DFT results

At the HSEsol level, Ba24RhSb5I30 (space group C2/m) shows an energy of formation of -1.79 eV/atom.

According to r2SCAN+U, the lithium nickel cobalt oxide Li₅Ni₂Co₃O₁₀ (space group P1̄, No. 2) has an energy of formation of -1.59 eV/atom.

According to r2SCAN, KSc3Zr2S6 (space group P-3m1) has an energy of formation of -1.91 eV/atom.

At the r2SCAN level, the lanthanum cerium oxide LaCeO₂ (space group C2/m, No. 12) shows an energy of formation of -2.97 eV/atom.

At the r2SCAN level, the iridium palladium gold antimonide IrPd₁₂Au₃Sb₁₆ (space group P3̄m1, No. 164) shows an energy of formation of -0.33 eV/atom.

According to r2SCAN+U, KAg₂₃Ni₇AuF₄₈ (space group P1̄, No. 2) has an energy of formation of -1.55 eV/atom.

According to r2SCAN, the hafnium manganese nitride HfMn₂N (space group P4/nmm, No. 129) has an energy of formation of -0.93 eV/atom.

When Na2SO4 (Fddd) is measured, the formation enthalpy is -1387.8 kJ/mol (thenardite, 298 K). At the r2SCAN+rVV10 level, thenardite (disodium sulfate) (space group Fddd, No. 70) shows an energy of formation of -2.02 eV/atom.

According to r2SCAN, the potassium iridium oxide KIr₂O₄ (space group R3̄m, No. 166) has an energy of formation of -1.02 eV/atom.

According to r2SCAN, L21 Co₂HfAl has an energy of formation of -0.55 eV/atom.

At the rev-vdW-DF2 level, NaSb₄I₁₂Br₇Cl₂₄ (space group P1, No. 1) shows an energy of formation of -0.51 eV/atom.

At the r2SCAN level, intermetallic Sc₂Fe₃Co (space group P6₃/mmc, No. 194) shows an energy of formation of -0.23 eV/atom.